DFT results

| formula | symmetry | case | functional | remark | result | measured |
|---|---|---|---|---|---|---|
| Y4AgTe | Pnma | - | r2SCAN+rVV10 | the magnetic order is undecided | magnetic moment per atom 0.00 μ_B/atom | - |
| Ca7TiIr16O48 | C2/m | - | r2SCAN meta-GGA | the magnetic order is undecided | maximum local moment m_max 0.72 μ_B; magnetisation μ0M 0.00 T; ferromagnetic stabilization energy relative to the lowest competing magnetic order -27 meV per magnetic atom | - |
| Zn16GeSi16Sb31 | C2 | (111) surface | r2SCAN meta-GGA | - | surface energy γ 0.68 J m-2 | - |
| LaAgOS | P4/nmm | - | r2SCAN+rVV10 | - | magnetic moment per atom 0.00 μ_B/atom | - |
| Hf3NbFe8 | P3m1 | - | r2SCAN meta-GGA | - | maximum local moment m_max 2.60 μ_B; magnetisation μ0M 1.03 T; spin polarization ratio at the Fermi energy (absolute value) 18 %; ferromagnetic stabilization energy relative to the lowest competing magnetic order 37 meV per magnetic atom | - |
| Ag4ZrSe4 | I-42m | - | HSE06 hybrid DFT | - | computed minimum direct energy gap 2.39 eV; computed Eg^SOC 1.89 eV | - |
| Sc2ZrN3 | Immm | - | r2SCAN+rVV10 | - | computed E_gap 0.00 eV | - |
| Ti5N2 | C2/c | - | r2SCAN+rVV10 | - | modulus of rigidity (G) 98 GPa; E-modulus 250 GPa | - |
| AlGeSb | P-3m1 | - | RPBE | −0.11 eV on another face | O adsorption energy minus CO adsorption energy (RPBE) -1.05 eV | - |
| LaMgNi2Pb2 | P-3m1 | - | r2SCAN meta-GGA | - | formation enthalpy -0.31 eV/atom | - |
| K2V3O8 fresnoite | - | (201) surface | r2SCAN+U | - | surface energy γ 0.54 J m-2 | - |
| CuTi2O5 | C2/c | - | r2SCAN+U | - | bulk modulus K 174 GPa | - |
| KMgP | P4/nmm | (001) surface | r2SCAN+rVV10 | - | surface energy γ 0.26 J m-2 | - |
| orthorhombic Mo2C | - | interstitial B atom | r2SCAN meta-GGA | - | binding energy of a single interstitial B atom -0.65 eV; effective volume of one added boron atom 6.3 Å3; change in total cell magnetisation on addition of one boron atom 0.00 μ_B | - |
| BiAsO4 | P21/c | - | r2SCAN meta-GGA | - | formation enthalpy -1.43 eV/atom | BiAsO4 (phase not stated): formation enthalpy -795.21 kJ/mol (298.15 K) |
| calcio-olivine (Ca2SiO4) | - | interstitial As atom | r2SCAN meta-GGA | - | binding energy of a single interstitial As atom -4.77 eV; effective volume of one added arsenic atom 16.9 Å3; change in total cell magnetisation on addition of one arsenic atom 1 μ_B | - |
| Pd4ZnSi | Pnma | (210) surface | RPBE | - | surface energy γ 1.09 J m-2 | - |
| CaCu4Sn2 | I4/mcm | (100) surface | r2SCAN meta-GGA | on (100), C next to Cu, O to Ca and Sn | EFS(CO2 dissociation, adjacent fragments, r²SCAN) -0.05 eV | - |
| Y24Al7OsO48 | Cm | - | PBE0 | the magnetic order is undecided | maximum local moment m_max 0.29 μ_B; magnetisation μ0M 0.01 T | - |
| SrMg8Zn4 | I4/mmm | (101) surface | r2SCAN meta-GGA | - | surface energy γ 0.81 J m-2 | - |
| cubic pyrochlore Sc2Ge2O7 | - | - | HSE06 hybrid DFT | - | magnetic moment per atom 0.00 μ_B/atom | - |
| As2Te2S | R-3m | - | HSE06+D3 | - | atomic volume 23.6 Å^3/atom | - |
| ScCd3 | P63/mmc | - | r2SCAN meta-GGA | - | average formation energy E_f for a vacancy set 1.02 eV | - |
| Pt2Ga | Pmma | - | r2SCAN meta-GGA | - | computed E_gap 0.00 eV | - |